Simulation summary

Crystal  Functional  N<sub>active</sub> at the surface [10¹⁹ cm⁻³]
annealed Ge (top layer: 30 nm, Ga 1×10²⁰/cm³, substrate: P 1×10¹⁷/cm³, anneal: 670 °C, 4 s)  VASP (LDA)  9.98